With PET-OMAD-S (machine-learned potential), we obtain for the neutral Te vacancy (site 5 of 9) in a sheet of Bi5SbTe9 (30-atom supercell, elemental reference states) a formation energy of 1.30 eV.

With PW91, we obtain for monoclinic TiW4 [#12] a volume of 16.2 Å³ per atom.

With r2SCAN, we obtain for monoclinic ordered Hf1.5Zr1.5CN2 [#6] a mean distance from Hf to its 6 nearest neighbours of 2.297 Å and a mean distance from Zr to its 6 nearest neighbours of 2.297 Å.

With PBE, we obtain for cubic Ga8P7N [#225] a density of states within about 0.4 eV of the Fermi level of 0.431 states/eV per atom.

With PBE, we obtain for Te-site P (next to 6 Ge) in trigonal Sc2Ge2Te5 [#164] (1-in-20 replacement) a computed widest gap near the Fermi level of 0.525 eV and a computed gap between filled and empty levels of 0.000 eV.

With LDA, we obtain for the β-NaFeO2-type lithium thiogallate (110) surface (10.1 Å thin film) (remark: doubtful: it includes the strain energy of another functional's geometry) a surface energy of 0.76 J/m².

With r2SCAN, we obtain for Zn5CdW2N8 [P1] a density of 7.495 g/cm³, a mean distance to the nearest neighbour of 1.946 Å, a lattice constant a of 5.392 Å, a lattice constant b of 5.732 Å, a lattice constant c of 6.589 Å and a mean distance from Zn to its 4 nearest neighbours of 2.046 Å.

Calculations on the neutral H vacancy (site 1 of 2) in a sheet of CaH4CdO4 (20-site supercell) with HSE06@PBE (remark: doubtful) yield an ionization energy of 6.14 eV.

With revPBE, we obtain for the tetragonal TiCo2Al2 (110) surface [#107] (4.0 Å thin film) (remark: doubtful: it includes the strain energy of another functional's geometry) a surface energy of 1.92 J/m².

Calculations on the cubic AgCdSb (110) surface [#216] (9.3 Å thin film) with PBE (remark: doubtful: it includes the strain energy of another functional's geometry) yield a surface energy of 0.39 J/m².

With PBEsol, we obtain for monoclinic ordered Sn0.4Ge0.6S0.4Te0.6 [#8] (remark: doubtful: the gap is so narrow that the bands may be inverted) a hole mass (harmonic mean over directions) of 0.104 m_e.

Calculations on GeO2 [P63/mmc] with r²SCAN+D3(BJ) yield a formation energy of -1.62 eV per atom. Experiment gives GeO2 (hexagonal, P3121) a formation enthalpy of -537.6 kJ/mol.